Cu2CdGeTeSe3 [Cm], (110) surface, ending in half a plane of Te over Cd, from the bulk band edges
functional: r2SCAN+rVV10
electron affinity: 4.38 eV

Cs₃In₂Br₉ [P6₃/mmc], (10-11) facet, terminated by Br (out of CsBr), with Cs (out of CsBr) and Cs₂Br₆ beneath, from the bulk band edges
functional: HSE06
electron affinity: 3.49 eV

Cu₂ZnGeSe₂S₂ [Fmm2], (111) facet, terminated by half a layer of Zn, with S beneath, from the bulk band edges
functional: r²SCAN
electron affinity: 4.93 eV

Al₂BiAs [I-42d], (101) facet, terminated by half a layer of Bi, with Al beneath, from the bulk band edges
functional: HSE06
electron affinity: 3.47 eV

La₃Zn₃Ge₂SbO₁₄ [P321], (01-11) facet, La-terminated, with 2 O beneath, from the bulk band edges
functional: HSE06
electron affinity: 1.22 eV

KSn(C₂O₄)F [P2₁/c], (111) facet, Sn-terminated, with half a layer of O, O, F and K beneath, from the bulk band edges
functional: r2SCAN+rVV10
electron affinity: 2.96 eV

RbCrI₃ [C2/c], (001) facet, I-terminated, with Cr beneath, from the bulk band edges
functional: r2SCAN+U+rVV10
electron affinity: 4.84 eV

Pb₂MgTeO₆ [Fm-3m], (111) facet, terminated by half a layer of Mg, with PbO₃ beneath, from the bulk band edges
functional: HSE06
electron affinity: 1.75 eV

Ba2Si3O8 [P21], (100) surface, ending in O over Ba, from the bulk band edges
functional: r²SCAN
electron affinity: 1.19 eV

C₂H₆O₆P₂Pu [P2₁/c], (100) facet, H-terminated, with 2 H beneath, from the bulk band edges
functional: HSE06
electron affinity: 3.78 eV

In₂AlP₃ [I-4m2], (116) facet, In₂AlP₃-terminated, with In₂AlP₃ beneath, from the bulk band edges
functional: r²SCAN
electron affinity: 3.72 eV

Bi₃InSn₂Se₈ [C2/m], (010) facet, Bi₃InSn₂Se₈-terminated, with Bi₃InSn₂Se₈ beneath, from the bulk band edges
functional: r2SCAN+rVV10
electron affinity: 4.70 eV